DFT results

Within LDA, Ni3Sb2PBr in C2 (+2.25% uniaxial strain along [100]) is found to have a density of states within about 0.4 eV of the Fermi level of 0.524 states/eV per atom.

monoclinic CoNi3Si8 in C2/m, No. 12 was studied in LDA, where its density of states within about 0.4 eV of the Fermi level equals 0.196 states/eV per atom.

Within r2SCAN+rVV10, trigonal Pt3Ni4Ge3Si in P3m1, No. 156 is found to have a density of states within about 0.4 eV of the Fermi level of 0.414 states/eV per atom.

tetragonal Fe3Co2Ni7 in P-4m2, No. 115 was studied in PW91, where its density of states within about 0.4 eV of the Fermi level equals 0.736 states/eV per atom, its spin polarisation near the Fermi level equals -53.96 % and its largest spin moment on one atom equals 2.859 μB.

Within GGA-PBEsol, Ga3Ni3P4Cl4 in Imm2 is found to have a density of states within about 0.4 eV of the Fermi level of 0.319 states/eV per atom.

orthorhombic VHf7Si8 in Pmmm, No. 47 was studied in r²SCAN, where its density of states within about 0.4 eV of the Fermi level equals 0.484 states/eV per atom.

Within GGA-PBEsol, monoclinic NbWHf2O8 in Cm, No. 8 (remark: doubtful) is found to have a density of states within about 0.4 eV of the Fermi level of 0.251 states/eV per atom.

orthorhombic rubidium graphite in Fddd, No. 70 (pressurized to 16 GPa) was studied in GGA-PBE (remark: doubtful), where its density of states within about 0.4 eV of the Fermi level equals 0.166 states/eV per atom.

hexagonal Pb3C2Ge in P6_3mc, No. 186 was studied in GGA-PBE, where its density of states within about 0.4 eV of the Fermi level equals 0.298 states/eV per atom.

Within GFN1-xTB (tight binding), monoclinic Ge3Si3C in Cm, No. 8 (-2% [001] uniaxial strain) is found to have a density of states within about 0.4 eV of the Fermi level of 0.091 states/eV per atom.

Within GGA-PBE, orthorhombic W3HfSe6Te2 in Pmm2, No. 25 is found to have a density of states within about 0.4 eV of the Fermi level of 0.301 states/eV per atom.

trigonal W4Mo3N7 in P3m1, No. 156 was studied in r²SCAN, where its density of states within about 0.4 eV of the Fermi level equals 0.532 states/eV per atom and its energy relative to the P-6m2 order with 21% unlike pairs equals 6.798 meV/atom.